Calculated properties

Formula & Symmetry & Method & Result & expt. \\
\hline
ThMn$_2$AsN & Cmcm & r2SCAN+rVV10 & D$_{calc}$ 8.00 g/cm^3; decomposition energy (negative if stable) 76 meV atom⁻¹; cohesive energy 5.33 eV per atom; N(E$_F$) 0.29 per eV per atom & - \\
Ni₄NdB & P6/mmm & PBE & D$_{calc}$ 8.32 g/cm^3; decomposition energy (negative if stable) -25 meV atom⁻¹; N(E$_F$) 0.40 per eV per atom & - \\
Y2C electride & R-3m & r2SCAN+rVV10 & D$_{calc}$ 4.58 g/cm^3; decomposition energy (negative if stable) -66 meV atom⁻¹; cohesive energy 5.89 eV per atom; N(E$_F$) 0.41 per eV per atom & - \\
barium monoferrite & I-4 & r2SCAN+U & D$_{calc}$ 4.30 g/cm^3 & BaFe2O4 (hexagonal, P63/mmc): density = 4.78 g/cm³ (298 K, X-ray) \\
manganese(II) oxide & P1 & r2SCAN+U & D$_{calc}$ 3.89 g/cm^3; decomposition energy (negative if stable) 199 meV atom⁻¹ & MnO (manganosite, Fm-3m): density = 5.4 g/cm³ \\
NaDySe$_2$ & R-3m & r2SCAN+rVV10 & D$_{calc}$ 5.70 g/cm^3; decomposition energy (negative if stable) -156 meV atom⁻¹ & - \\
BiIrSe$_3$ & Pnma & r2SCAN+D4 & D$_{calc}$ 9.17 g/cm^3; decomposition energy (negative if stable) 16 meV atom⁻¹ & - \\
Be$_2$BPN$_4$ & I-4 & r2SCAN & D$_{calc}$ 3.33 g/cm^3; decomposition energy (negative if stable) 30 meV atom⁻¹; cohesive energy 5.73 eV per atom & - \\
CsPdF$_6$ & R-3 & r2SCAN+rVV10 & D$_{calc}$ 4.55 g/cm^3; decomposition energy (negative if stable) -43 meV atom⁻¹; cohesive energy 3.15 eV per atom; N(E$_F$) 0.70 per eV per atom & - \\
RbK2Cu3P2 & R-3m & r2SCAN & D$_{calc}$ 3.65 g/cm^3; decomposition energy (negative if stable) -15 meV atom⁻¹; cohesive energy 3.03 eV per atom & - \\
Rb$_2$UTcO$_6$ & Fm-3m & r2SCAN+U & D$_{calc}$ 7.08 g/cm^3 & - \\
Fe$_2$(NH$_3$)$_2$Se$_3$ & R32 & r2SCAN & D$_{calc}$ 2.90 g/cm^3; cohesive energy 3.47 eV per atom & - \\